YF3(010), reaction Y(OCH3)2* + F* + CH3OH(g) → Y(OCH3)3* + HF(g) at a top Y atom (originally bonded to 8 F), 1.66 nm² cell / r2SCAN+rVV10 (remark: not checked against measurements; a state may be metastable) / reaction energy of the ligand uptake step 0.89 eV
the gas-phase dissociative electron attachment e⁻ + TiMe4 → TiMe3 + CH3⁻ / PBE0-D3(BJ)//ωB97X-D3(BJ) (remark: not checked against measurements) / thermodynamic threshold (T = 0 K) 2.68 eV
elementary step CH2CHC* + * → CHCHC* + H* on Ru(0001) / harmonic transition-state theory on RPBE//rev-vdW-DF2 / log₁₀ of the forward rate constant k_f (s⁻¹) at 200 °C 10.1 / log₁₀ of the forward rate constant k_f (s⁻¹) at 300 °C 10.7 / log₁₀ of the forward rate constant k_f (s⁻¹) at 400 °C 11.1 / lg(k_rev/s⁻¹) at 300 °C, site-normalised, unit coverages 8.3
Si40O70 model of amorphous SiOₓ with x = 1.75, reaction Si-O + H2O → Si-OH + H-O of one molecule with one Si-O bond, at one 1.64 Å bond picked for a low transition state and for a low product, with the attacked Si bonded to 3 O and 1 Si, and the leaving O to 2 Si at an angle of 139° to the bond / transition-state theory on r2SCAN+rVV10 (remark: not checked against measurements; the glass is a bond-switching model; no tunnelling or back reaction) / pre-exponential factor including the ZPE term at 25 °C (log10 of the value in s⁻¹) 12.7 / log10 of the reaction rate constant k in s⁻¹ at 400 °C, starting from the molecular precursor state beside the bond 5.5 / base-10 logarithm of the per-bond reaction rate in s⁻¹ under equilibrium with the gas phase (p = 1 bar, T = 400 °C) 2.0 / pre-exponential factor including the ZPE term at 400 °C (log10 of the value in s⁻¹) 11.8 / log10 of the reaction rate constant k in s⁻¹ at 900 °C, starting from the molecular precursor state beside the bond 7.9 / base-10 logarithm of the per-bond reaction rate in s⁻¹ under equilibrium with the gas phase (p = 1 bar, T = 900 °C) 3.4
Si2H6 on 4H-SiC(0001) terminated by one OH group per surface Si atom, non-dissociative adsorption, θ = 1.02 nm⁻² / r2SCAN+rVV10 (remark: an idealized termination) / distortion energy of the surface on adsorption 0.01 eV / ΔE_def of the adsorbate 0.05 eV / interaction energy of the strained adsorbate and surface in the distortion/interaction analysis -0.35 eV / nonlocal correlation contribution to the adsorption energy (dispersion) -0.22 eV
silicon (100)-(2×1) surface in which every dimer carries one NH2 group and one hydrogen atom (NH2 always on the same side of the row), reaction Si-H* + SiMe3(NMe2) → Si-SiMe3* + HNMe2 (SiMe3(NMe2) = (dimethylamino)trimethylsilane), A = 1.18 nm² per cell / optB88-vdW//r2SCAN+rVV10 (remark: not checked against measurements) / ΔE_rxn (separated reactants → adsorbed products) -0.44 eV / overall reaction energy, separated reactants to separated products 0.03 eV / ΔE_des (gaseous product) 0.47 eV
gaseous RhClBr⁻, triplet, anion of: bromochlororhodium / r2SCAN-D4//ωB97X-D3(BJ) (remark: the singlet is spin-contaminated, so the true gap is probably about twice this) / singlet–triplet electronic energy gap (E_S − E_T) 0.52 eV
process e⁻ + InH(OH2) → In(OH2)⁻ + H (DEA, gas phase, product anion as loosely associated fragments) / CCSD(T)//ωB97X-D3(BJ) (remark: not checked against measurements) / thermodynamic threshold (T = 0 K) 2.08 eV
antipolar orthorhombic (Pbca) ZrO2 with Sr on 3.12% of the cation sites and compensating vacancies on 1.56% of the O sites, clamped to the polar phase's (001) plane at -1% biaxial strain, in its own lowest orientation, one quasi-random Zr31SrO63 cell / PBEsol (remark: not checked against measurements) / shortest pseudocubic lattice parameter 5.005 Å / intermediate edge length of the pseudocubic cell 5.123 Å / pseudocubic long-axis length 5.214 Å
H⁻ production by DEA to gas-phase ZnH(CF3) with Zn(CF3) as the neutral fragment / B2GP-PLYP-D3(BJ)//ωB97X-D3(BJ) (remark: not checked against measurements) / thermodynamic threshold (T = 0 K) 2.75 eV
gaseous Te(OEt)2, name: diethoxotellurium / ωB97M-V without VV10//ωB97X-D3(BJ) (remark: not checked against measurements) / mean static electronic polarisability 14.7 Å3
a-Al2O3 with a surface OH coverage of 7.2 per nm², reaction O-[C3H9Si]* + Mo(NMe2)4 → O-Mo(NMe2)3* + [C3H9Si]NMe2 (Mo(NMe2)4 = tetrakis(dimethylamido)molybdenum) at a full inhibitor layer of (dimethylamino)trimethylsilane (bound by SiMe3(NMe2) + H* → SiC3H9* + C2H7N; 2.7 per nm²), less one molecule per cell,, A = 1.11 nm² per cell / r2SCAN+rVV10 (remark: an unconfirmed saddle; one patch of a glass that a learned potential made; the slab has a lower form) / Bader net atomic charge of the reacting O at the saddle point -1.63 e / Bader net atomic charge of the reacting Si at the saddle point 2.86 e / Bader net atomic charge of the reacting Mo at the saddle point 1.90 e / Bader net atomic charge of the reacting N at the saddle point -1.22 e
neutral Xe atom interacting with a neutral Pb atom in vacuum, collision: head-on, energy: CM frame, electronic state: lowest found / scalar-relativistic CCSD(T) (remark: not checked against measurements; lacks spin-orbit coupling, which matters here) / turning-point distance for a collision energy of 1 eV 2.632 Å / turning-point distance for a collision energy of 3 eV 2.355 Å / turning-point distance for a collision energy of 10 eV 2.013 Å / turning-point distance for a collision energy of 30 eV 1.687 Å / turning-point distance for a collision energy of 100 eV 1.342 Å
wurtzite AlN alloyed with Y at 8.33% of the cation sites, (0001)-oriented film at -2% biaxial strain, single Al44Y4N48 special quasirandom structure / r2SCAN+rVV10 (remark: not checked against measurements) / unit-cell parameter a 3.103 Å / unit-cell edge c 5.090 Å
the gas-phase dissociative electron attachment e⁻ + SiHMe3 → SiHMe2 + CH3⁻ / ωB97M-V//ωB97X-D3(BJ) (remark: not checked against measurements) / thermodynamic threshold (T = 0 K) 3.90 eV
amorphous ternary oxide containing indium and zinc in a mole ratio of 1 to 3, Zn atom (neighbours O at 1.97, 2.02, 2.03 and 2.05 Å; H at 1.71 Å; nearest metal Zn at 2.79 Å; 1.71 Å from the defect) at interstitial H (charge 0; as H on metal; nearest metals Zn at 1.7 Å, Zn at 2.1 Å, Zn at 2.5 Å, Zn at 2.8 Å and Zn at 3.1 Å) / r2SCAN (remark: a learned potential made the glass; the structure isn't a minimum in HSE06; the isotropic part lacks core polarization; this form is never the stable one in HSE06) / zinc-67 isotropic hyperfine constant -44.1 MHz / principal ⁶⁷Zn hyperfine coupling constant of smallest magnitude -22.6 MHz / principal ⁶⁷Zn HFCC (middle in magnitude) -45.5 MHz / ⁶⁷Zn hyperfine tensor eigenvalue of greatest magnitude -64.1 MHz
tBuOH adsorbed on a free monolayer of MoS2, non-dissociative adsorption, θ = 0.72 nm⁻² / rev-vdW-DF2//r2SCAN+rVV10 (remark: not checked against measurements) / adsorption energy (negative if bound) -0.33 eV
N-terminated rock-salt TiN(111) / C54 TiSi2(001) junction, stack reads bottom to top, 7-to-3 surface-cell matching with strain ≤ 2.3%, crystal-to-crystal rotation of close-packed rows 18°, lattice constants a < b < c / r2SCAN (remark: an idealized interface; a lower structure may exist) / interlayer spacing (between the lower TiN and the upper TiSi2) 1.38 Å / shortest N–Si distance across the lower TiN/upper TiSi2 interface 1.72 Å / shortest N–Ti distance across the lower TiN/upper TiSi2 interface 2.00 Å / shortest Ti–Si distance across the lower TiN/upper TiSi2 interface 2.65 Å / shortest Ti-Ti distance (between the lower TiN and the upper TiSi2) 2.82 Å
I atom loss from gaseous SiFI3 to form SiFI2 / PBE0-D3(BJ)//ωB97X-D3(BJ) (remark: not checked against measurements) / ΔE_diss(0 K) 2.96 eV
Ge–Si bond cleavage in Ge(OH)2F-SiH3 (a cluster model of SiGe) by HF2⁻ in aqueous solution, 3 additional explicit water molecules, 1 M etchant, associative mechanism / LC-ωPBE-D3(BJ)/SMD//B3LYP-D4 (remark: this method missed its lab check) / Gibbs free energy of association of the separated reactants into the reactant complex at 25 °C 22.5 kJ mol⁻¹ / free energy of TS1 (Ge–F formation with H transfer) relative to the isolated reactants at 25 °C 29.2 kJ mol⁻¹ / Gibbs free energy of the first intermediate (adduct) relative to the separated reactants at 25 °C 12.2 kJ mol⁻¹ / ΔG_TS2 (Ge-F bond forming + H transfer, T = 25 °C, relative to the free reactants) 70.9 kJ mol⁻¹ / ΔG of the second intermediate vs. separated reactants (adduct, 25 °C) 38.2 kJ mol⁻¹ / relative Gibbs energy of TS3 (Ge-Si scission, 25 °C, separated reactants = 0) 173.9 kJ mol⁻¹
gas-phase reaction Al(MeCp)(CH3)2 → AlH(CH3)2 + cyclo[C(CH2)CHCHCHCH] / ωB97M(2)//PBE0-D3(BJ) (remark: the same calculation in ωB97M-V missed its lab check on main-group barriers; the saddle lies below the separated products; a bond opens before this saddle, over an unknown barrier) / enthalpy of activation at 298 K for a single step 188.4 kJ mol⁻¹
amorphous In-Ga-Zn oxide (In:Ga:Zn = 1:1:4), Zn atom (bonded to 4 O; 3.62 Å from the defect) at interstitial H (charge -1; as H on metal; nearest metals Zn at 1.7 Å, In at 2.0 Å, Zn at 2.4 Å, Zn at 3.1 Å and Ga at 3.3 Å) / LAK on r2SCAN geometries (remark: such values missed their lab check; a learned potential made the glass; usually not the lowest form at this charge) / QCC C_Q for Zn-67 28.2 MHz
Ni5Ga3Sn2 (Cmcm, no. 63), structure optimized with r2SCAN, axes chosen so that b > c > a / r2SCAN with spin–orbit coupling / average carrier speed at the Fermi level 5.64 ×10⁵ m/s
unsupported 5-cation-layer (111) slab cleaved from ferroelectric o-ZrO2 (Pca21), unpassivated film, in-plane lattice biaxially strained by +3%, c is the polar axis / one-shot HSE06 on r2SCAN+rVV10 orbitals and geometries (remark: this method missed its lab check; the k-mesh can miss a band edge) / bulk-referenced ionization potential of the positively polarized surface 7.54 eV / ionisation potential from the bulk valence band maximum at the negatively polarised face 7.91 eV